formula, system, method, remark, initial-state O 1s core-level shift (CLS) from the mean O binding energy in the defect-free film [eV], "O 1s binding energy shift in the initial-state approximation, relative to the same atom without the defect [eV]"
low-density amorphous InGaZnO₄ (5.24 g/cm³), "O atom (bonded to 2 Ga and 1 Zn; 2.85 Å from the defect) at an O vacancy holding two H (charge 0; as two H on metals; the missing O was bonded to 2 In and 2 Zn; nearest metals In at 1.9 Å, In at 2.2 Å, Zn at 2.3 Å, Zn at 2.3 Å and Ga at 3.4 Å)", DFT-r2SCAN, not checked against measurements; a learned potential made the glass; with the core hole its sign may differ, -0.36, 0.25